DFT results

hexafluoroacetylacetone (enol) adsorbed on bare NiSi(010), in the setting Pnma, whose b is the shortest axis (coverage 0.89 per nm², intact) was studied in vdW-DF2 (remark: not checked against measurements; the thin slab distorts; the surface is metastable, as it has a lower form), where its adsorption energy, defined as E(adsorbate/surface) − E(surface) − E(free adsorbate) equals -1.14 eV.

Within rev-vdW-DF2, CH3CHCHC(CH3)O on Si-terminated CoSi2(111) (remark: this method missed its lab check) is found to have an energy of adsorption (negative = exothermic) of -1.66 eV and an energy of formation from CH4(g), H2O(g) and H2(g) of 3.74 eV.

Ti(OiPr)4 adsorbed on bare bixbyite Y2O3(111) (coverage 0.52 per nm², intact) was studied in rev-vdW-DF2//r2SCAN+rVV10 (remark: not checked against measurements), where its adsorption energy, defined as E(adsorbate/surface) − E(surface) − E(free adsorbate) equals -3.20 eV.

Ti(OiPr)4 adsorbed on a free monolayer of h-BN (coverage 0.74 per nm², intact) was studied in RPBE-D3//r2SCAN+rVV10 (remark: not checked against measurements), where its adsorption energy, defined as E(adsorbate/surface) − E(surface) − E(free adsorbate) equals -0.87 eV.

Within RPBE//rev-vdW-DF2, Si2H6 on Si/Mo(110) at an Si precoverage of 10.7 atoms/nm² (1.12 nm² cell) (remark: the same calculation in rev-vdW-DF2 missed its lab check on clean surfaces) is found to have an energy of adsorption (negative = exothermic) of 0.22 eV.

Within RPBE-D3//r2SCAN+rVV10, AlMe3 adsorbed on fluorinated α-Al2O3(0001), with 5.1 terminal F and 5.1 bridging F per nm² (coverage 0.73 per nm², intact) (remark: not checked against measurements; partly dissociated, with a bond stretched by over 18%; counts from the monomer, though the vapour can be largely dimers; at best metastable, as a reacted form is lower in r2SCAN+rVV10) is found to have an adsorption energy, defined as E(adsorbate/surface) − E(surface) − E(free adsorbate) of -1.37 eV.

Within RPBE-D3//r2SCAN+rVV10, Al(NMe2)3 adsorbed on α-cristobalite SiO2(101) with 2.4 OSiMe3 and 2.4 OH per nm² (coverage 0.61 per nm², intact) (remark: not checked against measurements; distant slab atoms move, so it may depend on the cell's size; one of several forms of this termination; counts from the monomer, though the vapour can be largely dimers) is found to have an adsorption energy, defined as E(adsorbate/surface) − E(surface) − E(free adsorbate) of -0.80 eV.

H2O on a clean silicon (100) surface, p(2×2) reconstruction with asymmetric (buckled) dimers (coverage 0.85 per nm², intact) was studied in RPBE-D3//r2SCAN+rVV10 (remark: the same calculation in r2SCAN+rVV10 missed its lab check), where its adsorption energy, defined as E(adsorbate/surface) − E(surface) − E(free adsorbate) equals -0.63 eV.

Within HSE06-D3//r2SCAN+rVV10, ZrCp(NMe2)3 adsorbed on hydroxylated wurtzite ZnO(10-10), with 3.0 terminal OH, 3.0 bridging OH and 3.0 H2O per nm² (coverage 0.75 per nm², intact) (remark: not checked against measurements; at best metastable, as a reacted form is lower in r2SCAN+rVV10) is found to have an adsorption energy, defined as E(adsorbate/surface) − E(surface) − E(free adsorbate) of -1.03 eV.

Within rev-vdW-DF2//r2SCAN+rVV10, RuCp2 adsorbed on β-Si3N4(0001) with 6.0 OH and 6.0 NH per nm² (coverage 0.67 per nm², intact) (remark: not checked against measurements; the surface is metastable, as it has a lower form) is found to have an adsorption energy, defined as E(adsorbate/surface) − E(surface) − E(free adsorbate) of -0.53 eV.

Within r2SCAN+rVV10//rev-vdW-DF2, CH2CCH2/Ru(10-11) (remark: the same calculation in rev-vdW-DF2 missed its lab check) is found to have an energy of adsorption (negative = exothermic) of -3.27 eV and a formation energy relative to CH4(g) and H2(g) of 1.93 eV.

MeOH adsorbed on hydroxylated monoclinic HfO2(-111), with 2.3 terminal OH, 2.3 bridging OH and 2.3 H2O per nm² (coverage 0.76 per nm², intact) was studied in r2SCAN+rVV10 (remark: not checked against measurements), where its adsorption energy, defined as E(adsorbate/surface) − E(surface) − E(free adsorbate) equals -1.21 eV.

Within rev-vdW-DF2, SiH3F adsorbed on the Si-terminated C54 TiSi2(111) surface (remark: this method missed its lab check; some starts fell apart, so it may be short-lived) is found to have an energy of adsorption (negative = exothermic) of -0.45 eV and an energy of formation from HF(g), SiH4(g) and H2(g) of -1.55 eV.

Within RPBE//rev-vdW-DF2, CH3CH2CH2CH3 adsorbed on Al-terminated Al3Ti(110) (remark: the same calculation in rev-vdW-DF2 missed its lab check) is found to have an energy of adsorption (negative = exothermic) of 0.15 eV and a formation energy relative to CH4(g) and H2(g) of 2.54 eV.

Within rev-vdW-DF2//r2SCAN+rVV10, HfCl4 adsorbed on fluorinated bixbyite In2O3(111), with 3.4 bridging F per nm² (coverage 0.56 per nm², intact) (remark: not checked against measurements; a bond of the surface opens) is found to have an adsorption energy, defined as E(adsorbate/surface) − E(surface) − E(free adsorbate) of -2.15 eV.

Within r2SCAN+rVV10, ZnEt2 adsorbed on bare GaAs(110) (coverage 0.74 per nm², intact) (remark: this method missed its lab check; at best metastable, as a reacted form is lower in r2SCAN+rVV10) is found to have an adsorption energy, defined as E(adsorbate/surface) − E(surface) − E(free adsorbate) of -1.00 eV.

SiH3Cl on Si-terminated NbSi2(10-12) was studied in r2SCAN+rVV10//rev-vdW-DF2 (remark: the same calculation in rev-vdW-DF2 missed its lab check; some starts fell apart, so it may be short-lived), where its energy of adsorption (negative = exothermic) equals -1.03 eV and its energy of formation from SiH4(g), HCl(g) and H2(g) equals -1.82 eV.

AlMe2Cl adsorbed on TiN(111), with a full layer of F in the places of the next N (coverage 1.08 per nm², intact) was studied in rev-vdW-DF2 (remark: not checked against measurements; an idealized termination; counts from the monomer, though the vapour can be largely dimers), where its adsorption energy, defined as E(adsorbate/surface) − E(surface) − E(free adsorbate) equals -0.44 eV.

CF2 on the bare NiAl(110) surface (coverage 1.08 per nm², intact) was studied in r2SCAN+rVV10 (remark: this method missed its lab check; at best metastable, as a reacted form is lower in r2SCAN+rVV10), where its adsorption energy, defined as E(adsorbate/surface) − E(surface) − E(free adsorbate) equals -1.88 eV.

ZnEt2 adsorbed on bare MgO(100) (coverage 0.71 per nm², intact) was studied in ωB97M-V//r2SCAN+rVV10 (remark: not checked against measurements), where its adsorption energy, defined as E(adsorbate/surface) − E(surface) − E(free adsorbate) equals -0.90 eV.

Within optB88-vdW//rev-vdW-DF2, CH4/Rh(211) (remark: the same calculation in rev-vdW-DF2 missed its lab check) is found to have an energy of adsorption (negative = exothermic) of -0.25 eV.

SiH4 on clean anatase TiO2(101) (coverage 0.86 per nm², intact) was studied in RPBE-D3//r2SCAN+rVV10 (remark: not checked against measurements), where its adsorption energy, defined as E(adsorbate/surface) − E(surface) − E(free adsorbate) equals -0.30 eV.

Within rev-vdW-DF2, Si2H6 on clean Cu(111) (coverage 1.14 per nm², intact) (remark: the same calculation in r2SCAN+rVV10 missed its lab check; partly dissociated, with a bond stretched by over 18%; at best metastable, as a reacted form is lower in r2SCAN+rVV10) is found to have an adsorption energy, defined as E(adsorbate/surface) − E(surface) − E(free adsorbate) of -1.03 eV.

Within optB88-vdW//rev-vdW-DF2, RhH(PF3)4/RhAl(110) with mixed Al/Rh termination (remark: the same calculation in rev-vdW-DF2 missed its lab check) is found to have an energy of adsorption (negative = exothermic) of -0.78 eV and a formation energy ΔE_f with respect to solid rhodium and gaseous HF, PH3 and H2 of -8.78 eV.